Computed values

Calculations on cubic YPtPdIn(110) [F-43m] (film 4.7 angstroms in thickness) with HSEsol yield a computed bandgap energy of 0.0 eV.
Calculations on the neutral point defect v_Ge (6-fold site) in trigonal Nb10Ge7 [P-31m] (34-site supercell) with r2SCAN+SOC yield a density of states N(E) averaged over approximately EF ± 0.4 eV of 0.587 states/eV per atom.
Calculations on orthorhombic ordered InTe0.25S0.75 [Fmm2] with HISS yield a computed bandgap energy of 0.6 eV.
Calculations on the point defect Al_Zn (site 1 of 3) in triclinic Cd3Zn3S5Se [P1] (substituted fraction x = 1/6) with PET-OMat-S (machine-learned potential) yield a substitution energy of 0.2 eV.